Computed values

## SiO2/Si(110):Cl_i, abrupt interface, at a coverage of 1.59 × 10¹⁴ atoms cm⁻²
r2SCAN results
remark: another sort of site lies lower; a nearly equal site gives another shift; a lone dopant may differ; an idealized interface; this method failed its lab check
impurity energy at the interface relative to the Si interior: -2.12 eV
upward shift of the SiO2 band edges relative to silicon caused by the dopant: 0.27 eV